## monoclinic LuInSe₂ (Cm, monoclinic)
DFT (PBEsol) results
remark: doubtful: it relaxed to a cell whose proportions differ from the given one's by over 8%
atomic volume: 26.2 Å³ per atom

## rhombohedral Bi₂AsTe (R-3m, rhombohedral), neutral He at an interstitial site (Heᵢ), 32-atom cell, μi = μi(pure element)
r2SCAN+SOC results
remark: doubtful: it includes the strain energy of another functional's geometry
formation enthalpy: 0.87 eV

## CsLaTe2 (R3m), Bi substituting for Te (site 1 of 2), 1 in 14
BLYP results
net μ_spin per cell: 1 Bohr magnetons
largest local magnetic moment (spin contribution): 0.396 Bohr magnetons

## tetragonal CdHgSeTe (P-4m2, tetragonal), Zn substituting for Cd (Zn_Cd), site fraction 1/8
HSE06 hybrid DFT results
computed largest eigenvalue gap in the neighborhood of the Fermi level: 0.509 eV
computed occupied-unoccupied gap: 0.509 eV

## tetragonal FeCo₂Pt₃Ni₂(110) (P4mm, tetragonal), 5.7 Å thick film
r2SCAN meta-GGA results
γ_surf: 2.22 J/m^2

## SrPb4Se5 (Immm), (010) surface, 12.2 Å film
r2SCAN meta-GGA results
valence band maximum below the vacuum level: 4.53 eV

## CaPd4Ga6 (P-6m2), Pt substituting for Pd (9-fold site), 1 in 12
r2SCAN+rVV10 results
substitutional energy: -0.42 eV

## LaY3AgAu (I4/mmm)
DFT (PBEsol) results
transverse elastic wave velocity in the polycrystal: 1.901 km/s
elastic Debye temperature θD: 212.7 K

## InMn2GaO6 (R3)
HSE06 hybrid DFT results
remark: doubtful
computed largest eigenvalue gap in the neighborhood of the Fermi level: 1.416 eV

## Y3Pt2Ni, (110) film, about 12 Å thick ({110} on the underlying cubic axes)
HSE06 hybrid DFT results
computed band gap: 0.00 eV

## wolframite-type gallium tantalate(010), 5.6 Å thick film
r2SCAN+rVV10 results
remark: doubtful: the cells may differ in a second way, such as a distortion that only some of them made, so their differences needn't come from the stated change
γ_surf: 0.99 J/m^2

## six-layer hexagonal barium ruthenate, Cu substituting for Ru (Cu_Ru) (site 2 of 2), site fraction 1/6
HSE06 hybrid DFT results
remark: doubtful: the cells may be in different spin or electronic states, so their differences needn't come from the stated change
D(E) averaged from about 0.4 eV below to about 0.4 eV above EF: 0.032 states/eV per atom